At the r2SCAN with HSE06 band edges level, La_Hg in Cu2HgSiTeS3 [#8] (growth conditions giving the lowest defect formation energy) (remark: further charges may be stable) shows a midgap formation energy of 0.60 eV.
At the r2SCAN with HSE06 band edges level, V_N in YWN3 [#11] (2e site (0.56, 0.25, 0.66), in equilibrium with the decomposition products of the host) (remark: further charges may be stable) shows a midgap formation energy of 0.60 eV.
At the r2SCAN+rVV10 with HSE06 band edges level, C vacancy in C6H3N2SBr [P-1] (site 2i at 0.19 0.26 0.09, in equilibrium with the phases into which the crystal would decompose) (remark: further charges may be stable) shows a midgap formation energy of 0.45 eV.
At the r2SCAN+rVV10 with HSE06 band edges level, Cd_Hg in HgCd2Te3 [#36] (growth conditions giving the lowest defect formation energy) shows a midgap formation energy of -0.03 eV.
At the r2SCAN with HSE06 band edges level, interstitial H in Ag2Cd3P10 [R3m] (in the growth that favours it most) shows a midgap formation energy of 1.54 eV.
According to r2SCAN with HSE06 band edges, Sn_i in La2SnS5 [#55] (growth conditions giving the lowest defect formation energy) (remark: further charges may be stable) has a midgap formation energy of 0.76 eV.
According to r2SCAN with HSE06 band edges, Er_Sr in δ-SrSiO3 (most favourable growth environment for this defect, position 2i, (x, y, z) = (0.08, 0.41, 0.34)) has a midgap formation energy of -1.09 eV.
According to r2SCAN+rVV10 with HSE06 band edges, Te_Zn in ordered Cd0.5Zn0.5Te [#115] (growth conditions giving the lowest defect formation energy) (remark: further charges may be stable) has a midgap formation energy of 1.48 eV.
At the r2SCAN with HSE06 band edges level, V_Sr in Sr2ZnS3 [#62] (4c site (0.24, 0.25, 0.96), most favorable growth conditions for this defect) (remark: further charges may be stable) shows a midgap formation energy of 0.56 eV.
According to r2SCAN with HSE06 band edges, V_Y in Y2ZnS4 [#62] (4c site (0.23, 0.25, 0.49), most favorable growth conditions for this defect) has a midgap formation energy of 2.12 eV.
At the r2SCAN with HSE06 band edges level, Mg_i in Mg2TaN3 [#12] (growth conditions giving the lowest defect formation energy) (remark: further charges may be stable) shows a midgap formation energy of 2.98 eV.
At the r2SCAN with HSE06 band edges level, Li_Be in ZnBe3Te4 [#215] (growth conditions giving the lowest defect formation energy) shows a midgap formation energy of -0.23 eV.